Q: What does PBEsol give for orthorhombic Ni3PdB2 (Fmm2)?
A: The density of states within about 0.2 eV of the Fermi energy is 0.575 states/eV per atom, the GH is 83.20 GPa, the E_VRH is 226.0 GPa, the ν (Hill average) is 0.358, the longitudinal wave speed cL in a polycrystal is 6.452 km s⁻¹ and the polycrystalline shear wave velocity is 3.032 km s⁻¹.

Q: What does r2SCAN+D3(BJ)-ATM+SOC give for the (10-10) surface of Hf2CuZn6 (P-3m1) (9.2 Å film)?
A: The density of states within about 0.2 eV of the Fermi energy is 0.564 states/eV per atom.

Q: What does rev-vdW-DF2 give for a tetragonal RuW4Ta5(110) slab (P4/mmm) (6.8 Å thick film)?
A: The density of states within about 0.2 eV of the Fermi energy is 1.018 states/eV per atom.

Q: What does LDA give for tetragonal NiGe4 (P4/nbm) (remark: doubtful)?
A: The density of states within about 0.2 eV of the Fermi energy is 0.358 states/eV per atom.

Q: What does r2SCAN give for a trigonal Sn2InTe3(11-20) slab (P-3m1) (4.4 Å thick film)?
A: The density of states within about 0.2 eV of the Fermi energy is 0.385 states/eV per atom.

Task: estimate the HSE06 result for the (110) surface of Cr2Co (I4/mmm) (8.5 Å film).
Answer: density of states within about 0.2 eV of the Fermi energy 0.542 states/eV per atom

Task: estimate the r2SCAN result for an orthorhombic Mn3P(001) slab (Cmcm) (8.6 Å thick film) (remark: not the ground state).
Answer: density of states within about 0.2 eV of the Fermi energy 0.553 states/eV per atom, near-EF spin polarization -1.28 % and max. atomic spin moment ms 4.033 Bohr magnetons

Task: estimate the PBEsol result for an orthorhombic Rh3Ta2(100) slab (Fdd2) (9.4 Å thick film).
Answer: density of states within about 0.2 eV of the Fermi energy 0.946 states/eV per atom

Task: estimate the HSEsol result for an orthorhombic Ti5C4O(001) slab (Immm) (7.6 Å thick film).
Answer: density of states within about 0.2 eV of the Fermi energy 0.162 states/eV per atom

Task: estimate the PBEsol result for a (001)-cut slab of InCu5Au6 (t_film ≈ 13 Å, surface ∥ parent {110}_cubic, outermost Au → Ag).
Answer: density of states within about 0.2 eV of the Fermi energy 0.288 states/eV per atom

Q: What does OFR2 give for orthorhombic Fe2LaC2 (Fddd)?
A: The density of states within about 0.2 eV of the Fermi energy is 0.570 states/eV per atom.

Task: estimate the AM05 result for a tetragonal TiHfSi(100) slab (P4/nmm) (11.2 Å thick film).
Answer: density of states within about 0.2 eV of the Fermi energy 1.038 states/eV per atom